First-principles data

r2SCAN+rVV10 predicts that Al$_{3}$Co$_{4}$Mo (No. 123) has a N(E) within ~0.2 eV of E$_{F}$ of 0.341 states/eV per atom, a spin polarisation of the electronic states near the Fermi level of 77.44 % and a max. atomic spin moment m$_{s}$ of 0.912 μB.
DFT-r2SCAN gives Mg$_{2}$S$_{3}$TeZn$_{2}$ (No. 65) a N(E) within ~0.2 eV of E$_{F}$ of 0.101 states/eV per atom, a G$_{VRH}$ of 43.11 GPa, an isotropic Young's modulus in the Voigt–Reuss–Hill (VRH) scheme of 108.8 GPa, an isotropic Poisson ratio (VRH) of 0.262, a longitudinal acoustic velocity (polycrystalline average) of 5.495 km/s and a S-wave velocity of the polycrystalline material of 3.122 km/s.
HISS gives Cu$_{2}$SnTi (No. 139) (on the lattice of TiPd2Sn) a N(E) within ~0.2 eV of E$_{F}$ of 0.510 states/eV per atom and an average Fermi velocity of 4.678 10⁵ m/s.
DFT (LDA) predicts that Au$_{4}$InNi (No. 123) (on the lattice of NiAu4Ag) has a N(E) within ~0.2 eV of E$_{F}$ of 0.473 states/eV per atom.
HSE12s predicts that Ag$_{2}$CuGeS$_{4}$ (No. 82) has a N(E) within ~0.2 eV of E$_{F}$ of 0.687 states/eV per atom.
DFT (LDA) predicts that GaSc$_{3}$Zn$_{2}$ (No. 164) has a N(E) within ~0.2 eV of E$_{F}$ of 0.823 states/eV per atom.
PBEsol+SOC gives VReS3Te (P3m1, #156) (on the lattice of MoReS3Te) a N(E) within ~0.2 eV of E$_{F}$ of 0.790 states/eV per atom, a max. atomic spin moment m$_{s}$ of 0.333 μB and a magnitude of the largest atomic orbital magnetic moment of 0.004 μB.
DFT-HSE06 predicts that BaZn (No. 221) has a N(E) within ~0.2 eV of E$_{F}$ of 0.710 states/eV per atom and an average Fermi velocity of 6.330 10⁵ m/s.
DFT-PBEsol predicts that Cs2ZnF5 (P4/mmm) (+2% biaxial strain in the (001) plane) (remark: doubtful: the average over energy may be far from the value at the Fermi level itself, and can even change the other way) has a N(E) within ~0.2 eV of E$_{F}$ of 0.877 states/eV per atom.
DFT-HSE06 gives AlPt$_{4}$Ti (No. 65) (+1% biaxial strain in the (001) plane) a N(E) within ~0.2 eV of E$_{F}$ of 0.341 states/eV per atom, a strain-induced change in total energy of 1.937 meV atom⁻¹ and an average of the two in-plane principal stresses (tension taken as positive) of 2.093 GPa.
vdW-DF-C09 gives Ag$_{2}$MgSi$_{2}$Y (No. 164) a N(E) within ~0.2 eV of E$_{F}$ of 0.329 states/eV per atom.
optB88-vdW predicts that NbAgNi4 (F-43m) has a N(E) within ~0.2 eV of E$_{F}$ of 0.704 states/eV per atom.
r2SCAN+rVV10 gives Co$_{2}$YZn$_{3}$ (No. 65) a N(E) within ~0.2 eV of E$_{F}$ of 0.486 states/eV per atom, a spin polarisation of the electronic states near the Fermi level of -4.44 % and a max. atomic spin moment m$_{s}$ of 1.536 μB.
HSE12s predicts that Ag$_{2}$La$_{2}$O$_{5}$ (No. 12) has a N(E) within ~0.2 eV of E$_{F}$ of 0.192 states/eV per atom.
DFT-r2SCAN gives IrTa (No. 62) a N(E) within ~0.2 eV of E$_{F}$ of 0.412 states/eV per atom.
r2SCAN+SOC gives C$_{2}$Ge$_{2}$Pb$_{3}$Sn (No. 25) (-0.8% biaxial strain in the (001) plane) a N(E) within ~0.2 eV of E$_{F}$ of 0.237 states/eV per atom, a strain-induced change in total energy of 0.901 meV atom⁻¹ and an average of the two in-plane principal stresses (tension taken as positive) of -0.773 GPa.
DFT (LDA) gives Ti2InC (P63/mmc) (+3.6% biaxial strain in the (10-10) plane, other dimensions held) a N(E) within ~0.2 eV of E$_{F}$ of 0.343 states/eV per atom.
vdW-DF3-opt1 predicts that orthorhombic B$_{2}$Ru (+1% biaxial strain in the (100) plane, other dimensions held) has a N(E) within ~0.2 eV of E$_{F}$ of 0.211 states/eV per atom, a strain-induced change in total energy of 4.002 meV atom⁻¹ and an average of the two in-plane principal stresses (tension taken as positive) of 7.469 GPa.
optB88-vdW predicts that CoPtAl2 (Pmc21) has a N(E) within ~0.2 eV of E$_{F}$ of 0.617 states/eV per atom.
DFT-HSE06 predicts that Ge$_{2}$Si$_{2}$TaW (No. 65) has a N(E) within ~0.2 eV of E$_{F}$ of 0.194 states/eV per atom.
DFT-PBEsol predicts that CrMo$_{2}$O$_{6}$V (No. 146) has a N(E) within ~0.2 eV of E$_{F}$ of 0.452 states/eV per atom.
DFT-r2SCAN gives HfSi$_{6}$TiW (No. 3) a N(E) within ~0.2 eV of E$_{F}$ of 0.237 states/eV per atom.
optB88-vdW gives ZrCuSi2 (P4/nmm) a N(E) within ~0.2 eV of E$_{F}$ of 0.437 states/eV per atom.
DFT-HSE06 predicts that Hg$_{2}$Li$_{2}$PSb (No. 160) (-1.5% uniaxial strain along [1-100], other dimensions held) has a N(E) within ~0.2 eV of E$_{F}$ of 0.031 states/eV per atom, a strain-induced change in total energy of 1.290 meV atom⁻¹ and a uniaxial stress (+ tensile, − compressive) of -1.278 GPa.